## monoclinic HfO2 (space group P21/c, monoclinic), Ti_Hf-N_i pair, charge +2, spin 1/2, about C1 symmetry, nucleus: Ti with 7 O at 1.88 to 2.22 Å and 1 N at 2.59 Å, part of the defect, 2.59 Å from the atom with the most spin
DD-PBE0 on HSE06 geometries results
net spin on the atom (in its Voronoi cell): 0.004 electrons